DFT results

transition-state theory on HSE06-D3(BJ)//r2SCAN+rVV10 predicts that the etch step (*O)3Si(CH3) + HF(g) + NH3(g) → (*O)2SiF(CH3) + *OH + NH3(g) (HF breaking the Si-O back bond, with NH3 as the proton's relay) on α-cristobalite SiO₂(101) with 4.9 Si-CH₃ per nm² (lateral cell size: 1.63 nm²) (remark: r2SCAN+rVV10 missed its lab check on barriers; the saddle may be that of another motion) has a base-10 logarithm of the first-order rate constant in s⁻¹ for reaction of the adsorbed reactant at 25 °C of -11.7, a base-10 logarithm of the first-order rate constant in s⁻¹ for reaction of the adsorbed reactant at 250 °C of -2.0 and a base-10 logarithm of the first-order rate constant in s⁻¹ for reaction of the adsorbed reactant at 600 °C of 3.1. transition-state theory on rev-vdW-DF2//r2SCAN+rVV10 gives the etch step (*Ge)GeF3 → *GeF + GeF2(g) (GeF2 leaving) on H/Ge(111) at a coverage of one H on every top-layer Ge atom (lateral cell size: 1.25 nm²) (remark: r2SCAN+rVV10 missed its lab check on barriers) a log10(k/s⁻¹) for barrier crossing at 25 °C of -1.7, a log10(k/s⁻¹) for barrier crossing at 250 °C of 4.6 and a log10(k/s⁻¹) for barrier crossing at 600 °C of 8.0. transition-state theory on rev-vdW-DF2//r2SCAN+rVV10 predicts that the reaction Si-H* + Al2Me6 → Si-Al2Me5* + CH4 (ligand exchange on a hydrogen-ended surface) on H-terminated Si(100)-(2×1) with one H per dimer atom (computational cell spanning 1.18 nm^2) (remark: not checked against measurements) has a log10 of the first-order rate constant in s⁻¹ for barrier crossing from the adsorbed state at 100 °C of -8.0, a log10 of the first-order rate constant in s⁻¹ for barrier crossing from the adsorbed state at 200 °C of -3.6, a log10 of the first-order rate constant in s⁻¹ for barrier crossing from the adsorbed state at 300 °C of -0.8 and a log10 of the first-order rate constant in s⁻¹ for barrier crossing from the adsorbed state at 400 °C of 1.2.